DFT results

formula, symmetry, method, remark, softest optical mode frequency at q = 0 (negative if unstable) [1/cm]
ZnMnSeTe, R-3m, PET-OMat-S (machine-learned potential), -, 32.94
AlLuSc2O6, R3, MACE-MPA-0 (machine-learned potential), -, 158.4
NiSrOTe, Cmcm, DFT-PBE, -, 29.54
Hf3Si3N8, R-3m, MACE-MPA-0 (machine-learned potential), -, -96.87
wurtzite Si0.5Ge0.5, -, revPBE, -, 72.60
PdMg, P4/mmm, WC, -, 241.1
IrCu, P4/mmm, DFT-PBEsol, -, 172.6
ZrTe2, P-3m1, DFT (LDA), -, 103.6
AlSc2PAs2, P-6m2, SevenNet-l3i5 (machine-learned potential), doubtful: it relaxed to a cell whose proportions differ from the given one's by over 8%, 44.15
Co2Nb, Fd-3m, DFT-PBEsol, -, -78.74
ZnLiB2, P-6m2, DFT-PBE, -, -150.6
TaAlCl8, P2, PET-OMat-S+D3(BJ) (machine-learned potential), -, 50.49